Computed values

formula, theory, remark, hole barrier from the lower sheet into the upper [eV]
1L-Bi₂Te₃/1L-PtSeS, r2SCAN+rVV10 with HSE06 band edges, this method failed a lab check: barrier for holes, -0.926
1L-SnS₂/1L-PtO₂, r2SCAN+rVV10 with HSE06 band edges, this method failed a lab check: barrier for holes, -0.809
1L-CaFI/1L-MoS₂, r2SCAN+rVV10 with HSE06 band edges, this method failed a lab check: barrier for holes, 0.795
1L-WTeSe/1L-HfSeS, r2SCAN+rVV10 with HSE06 band edges, this method failed a lab check: barrier for holes, -0.711
1L-ZnPS₃/1L-InSe, r2SCAN+rVV10 with HSE06 band edges, this method failed a lab check: barrier for holes, 0.305
1L-MoSe₂/1L-ZrSSe, r2SCAN+rVV10 with HSE06 band edges, this method failed a lab check: barrier for holes, -0.659
1L-MoSSe/1L-MoₓW₁₋ₓS₂ (x = 0.25), r2SCAN+rVV10 with HSE06 band edges, this method failed a lab check: barrier for holes, -0.355
1L-MoTe₂/1L-HfNCl, r2SCAN+rVV10 with HSE06 band edges, this method failed a lab check: barrier for holes, -2.45
1L-MoSi₂N₄/1L-SnS₂, r2SCAN+rVV10 with HSE06 band edges, this method failed a lab check: barrier for holes, -1.41
1L-MoSi₂N₄/1L-GeS, r2SCAN+rVV10 with HSE06 band edges, this method failed a lab check: barrier for holes, 0.515
1L-phosphorene/1L-MoSi₂N₄, r2SCAN+rVV10 with HSE06 band edges, this method failed a lab check: barrier for holes, -0.610
1L-HfSSe/1L-MoSeTe, r2SCAN+rVV10 with HSE06 band edges, "unreliable, as it has next to no gap; this method failed a lab check: barrier for holes", 1.10